DFT results

| formula | space group | case | functional | remark | result |
|---|---|---|---|---|---|
| (100) PtLaGe3 surface | P2/m, no. 10 | film 8.5 angstroms in thickness | rev-vdW-DF2 | - | vacuum work function 3.97 eV |
| 2H-tin disulfide | - | neutral S on the Sn site (S_Sn), supercell of 27 atoms, under tin-rich conditions | SCAN | doubtful: it includes the strain energy of another functional's geometry | ΔE_f 4.00 eV |
| Na2BeSiSe4 | I-4, no. 82 | - | MVS | - | hole effective mass (harmonic mean over directions) 0.595 mₑ |
| InZr7 | Fm-3m, no. 225 | neutral In monovacancy (V_In), supercell of 32 atoms, under indium-rich conditions | PET-MAD-S 1.6 (machine-learned potential) | - | ΔE_f 3.16 eV |
| VMo3S3Se5 | P3m1, no. 156 | substitutional As impurity at the Se site (As_Se) (site 4 of 5), site fraction 1/15 | HSE06+D3(BJ) | doubtful: the cells may be in different spin or electronic states, so their differences needn't come from the stated change | degree of spin polarisation around E_F 28.22 %; total magnetization of the cell 2.528 μB |
| MoRh2Al | P4/mmm | (110) surface, 4.0 Å film | vdW-DF-cx | - | D(E) averaged from about 0.2 eV below to about 0.2 eV above E_F 1.104 states/eV per atom |
| Ga4In2As5Sb | C2, no. 5 | neutral As self-interstitial (As_i), vs. pure elements, 24 atoms/cell | DFT (r2SCAN) | - | ΔE_f 2.84 eV |
| (100) MnAgO2 surface | C2/m, no. 12 | film 10.7 angstroms in thickness | DFT (r2SCAN) | not the ground state | net magnetic moment μ 1.00 μB/atom |